Computed values

GGA-PBEsol run on sodium tin hydride (NaSnH) in P21/m finished: shear modulus (Hill average) = 12.70 GPa, Young's modulus (Hill average) = 31.64 GPa, Poisson's ratio (Hill average) = 0.245, longitudinal speed of sound in a polycrystal = 3.156 km/s, transverse speed of sound in a polycrystal = 1.833 km/s, elastic Debye temperature = 219.9 K
RS-DDH run on weberite-type La3TaO7, under uniaxial strain of -0.5% in the [100] direction finished: theoretical band gap = 5.58 eV; vs lab value: unstrained La3TaO7 (orthorhombic weberite, Cmcm): band gap 4.6 eV
LDA+SOC run on Pt2S3Te in P3m1, (0001) in-plane biaxial strain of +3% finished: density of states within about 0.2 eV of the Fermi level = 0.302 states/eV per atom
GGA-PBEsol run on SrAlGaB2O7 in R3, -1.5% biaxial strain in the (0001) plane (remark: without LO-TO splitting) finished: highest zone-center phonon frequency = 1286 cm-1